- Zr2AlSi2, (100) slab, about 8 Å thick (on the ordered crystal's own axes): HSE06 hybrid DFT density of states within about 0.2 eV of the Fermi level 0.396 states/eV per atom
- MgRh2Ni (space group I-4m2): r²SCAN+rVV10 density of states within about 0.2 eV of the Fermi level 0.985 states/eV per atom, mean Fermi velocity 2.188 10⁵ m/s
- NiCdF6 (space group R-3), neutral Ni_i, 32-atom cell: DD-r²SCANH calculated widest gap near the Fermi level 2.359 eV, calculated gap between filled and empty levels 0.000 eV, net spin moment of the cell 4 μB, largest spin moment on one atom 1.770 μB
- marcasite iron disulfide (space group Pnnm): r2SCAN meta-GGA calculated band gap 1.30 eV
- AlIn5Sb6 (space group P31m): DFT (PBEsol) volume 33.7 Å³ per atom
- SrCuBiSe3 (space group P-1), neutral Xe_i, 36-atom cell: r2SCAN meta-GGA largest shift of a host atom 0.568 Å
- CV2 (space group P-3m1), Sn_V, 1 in 18: r2SCAN meta-GGA density of states within about 0.4 eV of the Fermi level 0.521 states/eV per atom
- KO3I (space group P21/m), (010) surface, 12.7 Å film: HSE06@PBE electron affinity 2.39 eV